ordered W0.5Mo0.5S2, two-dimensional (2D) nanosheet, under an in-plane biaxial strain of -2% by PBE → min. optical phonon freq. at Γ (imag. as negative) 148.8 cm^-1